DFT-HSE06 run on CsTaW2N6 [#88] finished: calculated smallest direct band-gap energy E_g,dir = 2.97 eV
DFT-r2SCAN run on Mo4N2H [#119] finished: volume per atom = 10.5 A^3/atom
DFT-r2SCAN run on Sc4Co2Cd2In3 [#10] finished: B_0 = 72 GPa
r2SCAN+rVV10 run on Cs4Ba3Bi(CO3)4SeF3(011) [#25] (remark: may be polar) finished: surface energy γ = 0.48 J/m2
DFT-HSE06 run on MoO(SO4) [#11], temperature: 300 finished: fractional four-phonon scattering rate Γ_4/Γ_tot of heat-carrying phonons at 300 K from the HSE06 Boltzmann transport equation (BTE) = 39.2 %, mean free path above which phonons carry half of the heat at 300 K (Boltzmann transport, HSE06) = 13.2 nm
DFT-HSE06 run on Mn2AlHf2N5 [R3m] finished: calculated smallest direct band-gap energy E_g,dir = 2.60 eV, calculated fundamental gap including spin–orbit effects = 2.36 eV
DFT-PBEsol run on Ac2InGe2(210) [#127] finished: surface energy γ = 0.84 J/m2
r2SCAN+rVV10 run on Bi2PTe3IBr2 [Cm], (021) surface finished: surface energy γ = 0.39 J/m2
r2SCAN+D4 run on ZrTe3 [#11] finished: B_0 = 30 GPa
vdW-DF-cx run on Ca3Rh [#12] finished: formation energy from the elements = -0.17 eV atom⁻¹
HSE06, with r2SCAN's spin-orbit correction run on HgGaAlSiAs4 [I-4], wavelength: 940, thickness: 600, diameter: 5, bias: 1.2, gap: HSE06, bands: hse06 finished: calculated absorber energy bandgap (E_g) in the photodiode = 0.82 eV
DFT-r2SCAN run on Ag3In8Ga(22-1) [#5] finished: surface energy γ = 0.61 J/m2